DFT results

Crystal & Symmetry & Theory & Result \\
\hline
CaSc$_{4}$In$_{5}$ & P4/mmm & DFT (r2SCAN) & resistivity × MFP, worst axis 46.8 ×10⁻¹⁶ Ω m²; degree of spin polarization of the current -22 % \\
Ta$_{5}$Nb$_{6}$Pd & Immm & DFT (r2SCAN) & resistivity × MFP, worst axis 9.84 ×10⁻¹⁶ Ω m² \\
Ti$_{2}$AuAl & P4/mmm & DFT (r2SCAN) & resistivity × MFP, worst axis 17.4 ×10⁻¹⁶ Ω m²; degree of spin polarization of the current -7 % \\
MoCoNi$_{6}$ & Amm2 & DFT (r2SCAN) & resistivity × MFP, worst axis 16.1 ×10⁻¹⁶ Ω m²; degree of spin polarization of the current -7 % \\
Ag$_{3}$TeSe$_{2}$ & P2$_{1}$/m & r²SCAN+rVV10 & resistivity × MFP, worst axis 104 ×10⁻¹⁶ Ω m² \\
MnAmO$_{3}$ & Pnma & r²SCAN+U & resistivity × MFP, worst axis 505 ×10⁻¹⁶ Ω m²; degree of spin polarization of the current -45 % \\
ZrTi$_{4}$Se$_{8}$ & R-3m & DFT (r2SCAN) & resistivity × MFP, worst axis 59.4 ×10⁻¹⁶ Ω m²; degree of spin polarization of the current -38 % \\
Mn$_{2}$Fe$_{3}$ & C2/c & DFT (r2SCAN) & resistivity × MFP, worst axis 13.4 ×10⁻¹⁶ Ω m²; degree of spin polarization of the current 83 % \\
La2Ir2Al3 & C2/m & DFT (r2SCAN) & resistivity × MFP, worst axis 30.3 ×10⁻¹⁶ Ω m² \\
LaAg2Sn2 & C2/m & DFT (r2SCAN) & resistivity × MFP, worst axis 37.3 ×10⁻¹⁶ Ω m² \\
MgRhIn4 & Pmma & DFT (r2SCAN) & resistivity × MFP, worst axis 24.9 ×10⁻¹⁶ Ω m² \\
Ba$_{2}$SnBiAs & P2$_{1}$/m & r²SCAN+rVV10 & resistivity × MFP, worst axis 980 ×10⁻¹⁶ Ω m² \\
NiAg$_{2}$Zn$_{5}$ & I4/mmm & DFT (r2SCAN) & resistivity × MFP, worst axis 11.1 ×10⁻¹⁶ Ω m² \\
VPdAu & C2/c & DFT (r2SCAN) & resistivity × MFP, worst axis 32.5 ×10⁻¹⁶ Ω m² \\
ReIr & P-6m2 & DFT (r2SCAN) & resistivity × MFP, worst axis 6.66 ×10⁻¹⁶ Ω m² \\
SrRhSn$_{5}$ & P4/mmm & DFT (r2SCAN) & resistivity × MFP, worst axis 28.1 ×10⁻¹⁶ Ω m² \\